First-principles data

We ran r2SCAN+rVV10 on MgSi20As24 (#12) and found that its mass per unit volume is 3.91 g/cc, its energy above the convex hull of competing phases is 32 meV atom⁻¹ and its cohesion energy is 3.92 eV/atom.

We ran r²SCAN on Mo15W16Sb (#71) and found that its mass per unit volume is 14.70 g/cc, its energy above the convex hull of competing phases is 47 meV atom⁻¹, its cohesion energy is 6.66 eV/atom and its DOS at the Fermi level is 0.40 per eV per atom.

We ran r2SCAN+rVV10 on Y7Ge6Se20 (#10) and found that its mass per unit volume is 4.83 g/cc, its energy above the convex hull of competing phases is 64 meV atom⁻¹, its cohesion energy is 4.53 eV/atom and its DOS at the Fermi level is 0.38 per eV per atom.

We ran r²SCAN on Sn3TiZrY3 (#188) and found that its mass per unit volume is 6.25 g/cc, its energy above the convex hull of competing phases is 31 meV atom⁻¹, its cohesion energy is 4.78 eV/atom and its DOS at the Fermi level is 0.35 per eV per atom.